1. TlLaSn<sub>3</sub>Se<sub>5</sub> [R3m, #160], gap: HSE06, wavelength: 450, period: 123, width: 37, height: 185: r2SCAN with the gap of HSE06, with independent particles film's refractive index n at 450 nm 4.28, film's extinction coefficient k at 450 nm 2.06